α-quartz SiO2(10-10) with 7.6 vicinal silanols per nm², etch step (*O)2SiF2 + HF(g) → (*O)SiF3 + *OH (HF breaking the Si-O back bond, with a neighbouring group of the surface as the proton's relay; once the site has reacted with 1 HF), 1.31 nm² cell by HSE06-D3(BJ)//r2SCAN+rVV10 => calculated Eg of the thin slab before reaction, surface states included 7.31 eV, highest occupied level of the slab relative to the vacuum level before reaction -9.23 eV, LUMO level of the slab before the etch step (E_vac = 0) -1.92 eV, calculated transition-state bandgap of the thin slab with surface states 7.19 eV, calculated Eg of the thin slab with adsorbed products, surface states included 7.28 eV